According to ωB97M-V//r2SCAN+rVV10, PH3 adsorbed on α-cristobalite SiO2(101) with 4.9 Si-H per nm² (coverage 0.61 per nm², intact) (remark: not checked against measurements) has an adsorption energy, defined as E(adsorbate/surface) − E(surface) − E(free adsorbate) of -0.20 eV. According to LDA on r2SCAN+rVV10 geometries, a polar o-phase (Pca21) HfO2 (001) film with 6 layers of metal ions and vacuum on both sides (polar axis c, 1×2 cell, with 2 × (OH⁻ added on the positive face and H⁺ added on the negative face), doped with 2 N for O and 1 O vacancy per 52 Å² cell, dopants in the outermost cation layer at the polarization's positive face) (remark: not checked against measurements; includes a lasting rearrangement of the host; sensitive to the arrangement of H) has a doping-induced shift of the vacuum level at the positive polar face relative to that at the negative polar face of 0.10 eV.